Calculated properties

(2×1) Si(100) with F on every dimer atom, one each, etch step (*Si)2GeF2 → the surface without it + GeF2(g) (GeF2 leaving; once the site has reacted with 1 F2; Ge in place of the reacting Si atom), 1.18 nm² cell / r2SCAN+rVV10 / Ge-Si distance at the transition state (a bond that the reaction breaks, shorter of two) 2.74 Å / Ge-Si distance at the transition state (a bond that the reaction breaks, longer of two) 3.03 Å / lower bound on the transition state's imaginary frequency 134 cm-1